First-principles data

[GGA-PBEsol] SnBaO2 (#99), (001)-plane biaxial strain: -1.5%: theoretical minimum vertical band gap = 1.552 eV
[mBJ] BiNbLi2O6 (#146): theoretical minimum vertical band gap = 2.639 eV